DFT results

PET-OMat-S (machine-learned potential) run on orthorhombic IrPtGe₂ in Pmn2₁, -0.8% biaxial strain in the (001) plane finished: volume = 16.2 Å³/atom
MACE-MPA-0 (machine-learned potential) run on Ti in P6/mmm, -0.8% biaxial strain in the (11-20) plane finished: energy relative to the unstrained cell = 1.483 meV/atom, mean in-plane stress, positive in tension = -1.744 GPa
rSCAN run on monoclinic TiV₃O₈ in Cm, -1.2% biaxial strain in the (001) plane finished: magnetic moment = 0.25 μB/atom
PBEsol run on orthorhombic Ag₅NiSn₂ in Pmmn finished: lattice constant a = 4.651 Å, lattice constant b = 5.746 Å, lattice constant c = 10.27 Å, density = 10.11 g/cm³, mean distance to the nearest neighbour = 2.808 Å, shortest distance from Ag to its first shell of neighbours = 2.791 Å